the Hf-Fe-Rh compound Hf3FeRh2 [#123] (+2.4% (001) biaxial strain, out-of-plane dimension fixed) was studied in GGA-PBEsol (remark: doubtful), where its energy relative to the unstrained cell equals 19.28 meV/atom.
the Co-Ag compound Co7Ag [#187] (uniaxial strain ε = +2.4% along [11-20]) was studied in EAM (force field), where its volume equals 12.1 Å³ per atom.
Within DFT-LDA, ordered In0.875Ga0.125Sb [#115] (uniaxial strain ε = +1.6% along [110]) is found to have an energy relative to the unstrained cell of 1.027 meV/atom and a uniaxial stress, positive in tension of 0.672 GPa.
Within WC, CrAg2Se2F [#59] (antiferromagnetic order between adjacent (010) planes) is found to have a largest spin moment on one atom of 3.165 μB.